compound  space group  system  functional  remark  result
(11-20) yttrium orthoaluminate surface  R-3c  10.6 Å film  RPBE  -  ionization potential 6.25 eV
TaMoSSe3  P3m1  As on the Se site (AsSe) (site 2 of 3), 1 in 12  optB88-vdW  -  average DOS within approximately ±0.4 eV of the Fermi level 0.482 states/eV per atom
chalcopyrite GaAlP2  -  neutral Al vacancy (VAl), 32-atom cell  DFT (LDA)  doubtful  total spin magnetic moment of the cell 0.000 Bohr magnetons; largest atomic spin magnetic moment 0.000 Bohr magnetons
(100) TiCuAl2 surface  Pmn21  4.1 Å film  DFT-PBEsol  -  average DOS within approximately ±0.2 eV of the Fermi level 0.885 states/eV per atom